First-principles data

TiN(100) (clean surface), reaction [C6H4N3]* + Mo(CO)6 → [C6H4N3]Mo(CO)5* + CO at a full inhibitor layer of benzotriazole (bound by benzotriazole → C6H4N3* + ½ H2; 5.0 per nm²), less one molecule per cell,, in-plane cell area 1.78 nm², pressure of the gas 10 Pa
functional: transition-state theory on optB88-vdW//r²SCAN+rVV10
remark: not checked against measurements; from a constrained structure, not a true saddle; with estimated vibrations
log10[k(250 °C)/s⁻¹] for the adsorbed precursor state reacting: -31.6

amorphous HfO₂ with 6.7×10¹⁴ OH/cm², reaction HfCl4 → HfCl3* + Cl* at a full inhibitor layer of butyltrihydroxysilane (bound by Si(nBu)(OH)3 + OH* → SiC4H11O3* + H2O; 4.2 per nm²), less one molecule per cell,, in-plane cell area 1.19 nm², pressure of the gas 10 Pa
functional: transition-state theory on ωB97M-V//r²SCAN+rVV10
remark: not checked against measurements; from a constrained structure, not a true saddle; one patch of a glass that a learned potential made; the inhibitors move aside, over an unknown barrier; the reference layer relaxed to a lower form; the top may be a constrained point on the way into the layer; with estimated vibrations
log10[k(250 °C)/s⁻¹] for the adsorbed precursor state reacting: 6.8

amorphous Ta2O5 with 4.7 OH per nm², carrying the product of Ru(PhEt)(Et-chd) → RuC8H12* + C8H10* (and then C8H10 leaves to the gas), reaction Ru(Et-chd)* + H2 → RuH(Et-chd·H)*, in-plane cell area 1.27 nm², pressure of the gas 10 Pa
functional: transition-state theory on HSE06-D3(BJ)//r²SCAN+rVV10
remark: not checked against measurements; a barrierless path may exist; a lower path may exist; includes a rearrangement of the surface; one patch of a glass that a learned potential made; the precursor's own reaction is doubtful; the slab has a lower form; with estimated vibrations
log10[k(250 °C)/s⁻¹] for the adsorbed precursor state reacting: 5.3

bare tungsten(110), reaction SiH3(NiPr2) → SiH3* + NiPr2* (SiH3(NiPr2) = (diisopropylamino)silane) at a full inhibitor layer of butanethiol (bound by BuSH → C4H9S* + ½ H2; 6.1 per nm²), less one molecule per cell,, in-plane cell area 1.48 nm², pressure of the gas 10 Pa
functional: transition-state theory on optB88-vdW//r²SCAN+rVV10
remark: not checked against measurements; from a constrained structure, not a true saddle; the reference layer relaxed to a lower form; with estimated vibrations
log10[k(250 °C)/s⁻¹] for the adsorbed precursor state reacting: -30.9

amorphous InGaZnO4 with 6.9 OH per nm², reaction O-H* + RuCp2 → O-Ru(C5H5)* + CpH (RuCp2 = bis(cyclopentadienyl)ruthenium), 1.16 nm² cell, gas at 10 Pa
functional: transition-state theory on rev-vdW-DF2//r²SCAN+rVV10
remark: this method missed its lab check on sticking probabilities; one patch of a glass that a learned potential made; the slab has a lower form; with estimated vibrations
log10[k(250 °C)/s⁻¹] for the adsorbed precursor state reacting: -5.2

hydroxylated wurtzite ZnO(0001) (5.6 bridging OH/nm²), reaction Ru(tmm)(CO)3 → Ru(tmm)(CO)2* + CO (Ru(tmm)(CO)3 = tricarbonyl(trimethylenemethane)ruthenium) at a full inhibitor layer of (dimethylamino)trimethylsilane (bound by SiMe3(NMe2) + H* → SiC3H9* + C2H7N; 2.8 per nm²), in-plane cell area 1.44 nm², pressure of the gas 10 Pa
functional: transition-state theory on optB88-vdW//r²SCAN+rVV10
remark: not checked against measurements; a structure isn't fully relaxed; from a constrained structure, not a true saddle; the polar slab has an unscreened field; with estimated vibrations
log10[k(250 °C)/s⁻¹] for the adsorbed precursor state reacting: -20.3

β-phase Si₃N₄ (0001) facet with areal densities [Si-H] = 6.0 nm⁻² and [NH] = 6.0 nm⁻², reaction N-H* + Ru(tmm)(CO)3 → N-Ru(CO)3(tmm·H)* (Ru(tmm)(CO)3 = tricarbonyl(trimethylenemethane)ruthenium), in-plane cell area 1.50 nm², pressure of the gas 10 Pa
functional: transition-state theory on HSE06-D3(BJ)//r²SCAN+rVV10
remark: r2SCAN+rVV10 missed its lab check on sticking probabilities; with estimated vibrations
log10[k(250 °C)/s⁻¹] for the adsorbed precursor state reacting: -15.8

(OH + H)/Si(100)-(2×1) (1 OH and 1 H per dimer, all OH on the same side of the row), reaction Si-H* + Ru(tmm)(CO)3 → Si-Ru(CO)3(tmm·H)* (Ru(tmm)(CO)3 = tricarbonyl(trimethylenemethane)ruthenium), in-plane cell area 1.18 nm², pressure of the gas 10 Pa
functional: transition-state theory on optB88-vdW//r²SCAN+rVV10
remark: r2SCAN+rVV10 missed its lab check on sticking probabilities; from a constrained structure, not a true saddle; with estimated vibrations
log10[k(250 °C)/s⁻¹] for the adsorbed precursor state reacting: -2.9

bare ruthenium(0001), reaction CoCp(CO)2 → C7H4CoO2* + H* (by C-H scission; CoCp(CO)2 = dicarbonyl(cyclopentadienyl)cobalt) at a full inhibitor layer of acetic acid (bound by AcOH → C2H3O2* + ½ H2; 7.6 per nm²), in-plane cell area 1.57 nm², pressure of the gas 10 Pa
functional: transition-state theory on rev-vdW-DF2//r²SCAN+rVV10
remark: not checked against measurements; a structure isn't fully relaxed; a surface atom is drawn up, over an unknown barrier; from a constrained structure, not a true saddle; the inhibitors move aside, over an unknown barrier; with estimated vibrations
log10[k(250 °C)/s⁻¹] for the adsorbed precursor state reacting: -49.5

OH-terminated a-WO₃ (4.1 OH/nm²) as a model for tungsten native oxide, reaction O-[C5H13O2Si]* + HfCl4 → O-HfCl3* + [C5H13O2Si]Cl at a full inhibitor layer of trimethoxy(propyl)silane (bound by Si(nPr)(OMe)3 + H* → SiC5H13O2* + CH4O; 2.0 per nm²), in-plane cell area 1.46 nm², pressure of the gas 10 Pa
functional: transition-state theory on HSE06-D3(BJ)//r²SCAN+rVV10
remark: not checked against measurements; from a constrained structure, not a true saddle; one patch of a glass that a learned potential made; with estimated vibrations
log10[k(250 °C)/s⁻¹] for the adsorbed precursor state reacting: -10.8

H-covered Co(0001) (1 ML, fcc sites), reaction Ru(EtCp)2 → Ru(EtCp)* + EtCp* (Ru(EtCp)2 = bis(ethylcyclopentadienyl)ruthenium), in-plane cell area 0.84 nm², pressure of the gas 10 Pa
functional: transition-state theory on optB88-vdW//r²SCAN+rVV10
remark: r2SCAN+rVV10 missed its lab check on sticking probabilities; a higher saddle may lie on the way; an unconfirmed saddle; another reaction may be faster; crowded by its periodic images; with estimated vibrations
log10[k(250 °C)/s⁻¹] for the adsorbed precursor state reacting: -8.0

a-MoO₃ surface (4.1 OH nm⁻²) representing the native oxide of molybdenum, reaction O-H* + Ru(PhEt)(Et-chd) → O-Ru(PhEt)(Et-chd·H)* (Ru(PhEt)(Et-chd) = (1-ethyl-1,4-cyclohexadiene)(ethylbenzene)ruthenium), in-plane cell area 1.46 nm², pressure of the gas 10 Pa
functional: transition-state theory on HSE06-D3(BJ)//r²SCAN+rVV10
remark: r2SCAN+rVV10 missed its lab check on sticking probabilities; a lower path may exist; an upper limit; from a constrained structure, not a true saddle; one patch of a glass that a learned potential made; with estimated vibrations
log10[k(250 °C)/s⁻¹] for the adsorbed precursor state reacting: -9.1

cobaltocene-exposed amorphous Al₂O₃ (7.2 OH·nm⁻²) carrying O-Co(C₅H₅)* from reaction with O-H*, with CpH released, reaction Co(C5H5)* + H2 → CoH(C5H5)* + H* (with that H on an atom that held the fragment), in-plane cell area 1.11 nm², pressure of the gas 10 Pa
functional: transition-state theory on rev-vdW-DF2//r²SCAN+rVV10
remark: not checked against measurements; includes a rearrangement of the surface; one patch of a glass that a learned potential made; the precursor's own reaction is doubtful; the reference surface isn't in its lowest form; the slab has a lower form; with estimated vibrations
log10[k(250 °C)/s⁻¹] for the adsorbed precursor state reacting: 9.1

amorphous SiO2 with 4.1 OH per nm², reaction O-[C3H9Si]* + Mn(iPr-amd)2 → O-Mn(iPr-amd)* + [C3H9Si]iPr-amd (Mn(iPr-amd)2 = bis(N,N'-diisopropylacetamidinato)manganese) at a full inhibitor layer of (dimethylamino)trimethylsilane (bound by SiMe3(NMe2) + H* → SiC3H9* + C2H7N; 2.8 per nm²), less one molecule per cell,, 1.45 nm² cell, gas at 10 Pa
functional: transition-state theory on ωB97M-V//r²SCAN+rVV10
remark: not checked against measurements; a higher saddle may lie on the way; an unconfirmed saddle; crowded by its periodic images; one patch of a glass that a learned potential made; the slab has a lower form; with estimated vibrations
log10[k(250 °C)/s⁻¹] for the adsorbed precursor state reacting: -16.1

hydroxylated (0001) surface of hexagonal La₂O₃ with 10.0 OH groups per nm², reaction MoO2Cl2 → MoO2Cl* + Cl* at a full inhibitor layer of aniline (bound by aniline + OH* → C6H6N* + H2O; 3.3 per nm²), in-plane cell area 1.20 nm², pressure of the gas 10 Pa
functional: transition-state theory on HSE06-D3(BJ)//r²SCAN+rVV10
remark: not checked against measurements; from a constrained structure, not a true saddle; the constraint may raise the top; the slab has a lower form; the surface has many forms, and lower ones may exist; with estimated vibrations
log10[k(400 °C)/s⁻¹] for the adsorbed precursor state reacting: 6.7

bare Mo(110), reaction Mo(PhEt)2 → Mo(PhEt)* + PhEt* (Mo(PhEt)2 = bis(ethylbenzene)molybdenum) at a full inhibitor layer of butylphosphonic acid (bound by BuPO3H2 → PC4H10O3* + ½ H2; 5.9 per nm²), less one molecule per cell,, 1.54 nm² cell, gas at 10 Pa
functional: transition-state theory on optB88-vdW//r²SCAN+rVV10
remark: not checked against measurements; a structure isn't fully relaxed; a surface atom is drawn up, over an unknown barrier; from a constrained structure, not a true saddle; its electronic state is in doubt; the inhibitors move aside, over an unknown barrier; the reference layer relaxed to a lower form; with estimated vibrations
log10[k(250 °C)/s⁻¹] for the adsorbed precursor state reacting: -68.8